Within LDA, PbZnTe2 in I-42d is found to have a computed smallest direct gap of 1.105 eV. Ag2TeCl6 in R-3 was studied in HSE06+D3(BJ), where its computed band gap equals 3.5 eV. Ta4ZrC4 in I4/m was studied in LDA (remark: doubtful: it includes the strain energy of another functional's geometry), where its formation energy equals -0.8 eV per atom. Within r2SCAN, CdSiAs2 (cadmium silicon arsenide) in Cm is found to have a density of states within about 0.4 eV of the Fermi level of 0.248 states/eV per atom. Within r2SCAN, Nb2W3TiC6 in P4mm is found to have a density of states within about 0.4 eV of the Fermi level of 0.404 states/eV per atom. Within PET-OMat-S (machine-learned potential), Pt7Ge in Fm-3m is found to have a formation energy of -0.1 eV per atom. Within r2SCAN, SbGaO3 in R3m is found to have a formation energy of -1.7 eV per atom. CoPd4Ga5 in P4/mmm (on the lattice of CoPd4Al5) was studied in PBEsol+DMFT, where its largest lasting moment of a d shell in the paramagnet equals 0.351 μB, its largest instantaneous moment of a d shell equals 1.358 μB and its mass enhancement of the quasiparticles equals 1.244. Within r2SCAN, NbW5Mo2 in P4/mmm is found to have a density of 15.57 g/cm³, a mean distance to the nearest neighbour of 2.748 Å, a lattice constant a of 6.354 Å and a lattice constant c of 6.360 Å. Ga6P2AsSb3 in P3m1 was studied in rMGGAC, where its median energy of the optical transitions equals 4.544 eV. MoMnIrGe in F-43m (-2% uniaxial strain along [001]) was studied in PBEsol (remark: doubtful), where its density of states within about 0.2 eV of the Fermi level equals 0.338 states/eV per atom, its mean Fermi velocity equals 3.386 10⁵ m/s, its spin polarisation near the Fermi level equals 43.22 %, its largest spin moment on one atom equals 2.618 μB, its magnetocrystalline anisotropy (positive for an easy axis) equals -0.078 meV/atom and its magnetocrystalline anisotropy per volume (positive for an easy axis) equals -0.915 MJ/m³. Ru3CuGa4 in R-3m (at 4 GPa) was studied in r2SCAN, where its computed band gap equals 0.0 eV. H3Se2 in P1 (at 1 GPa) was studied in LDA, where its volume equals 14 Å³ per atom. LiLa2CuO2S2 in P-4m2 was studied in vdW-DF-C09 (remark: doubtful), where its electron effective mass equals 0.51 electron masses. thortveitite-type scandium pyrogermanate (at 9 GPa) was studied in BEEF-vdW, where its onset of strong absorption (10 per μm) equals 5.006 eV, its reflectance at 589 nm equals 11.10 %, its refractive index at 589 nm equals 1.999, its extinction coefficient at 589 nm equals 0.000, its refractive index at 193 nm equals 2.395 and its extinction coefficient at 193 nm equals 1.041. When Sc2Ge2O7 (C2/m) at ambient pressure is measured, the refractive index is 1.847. C18H8N4Te2 in C2/m (+1% biaxial strain in the (001) plane) was studied in r²SCAN+D3(BJ), where its volume equals 11 Å³ per atom.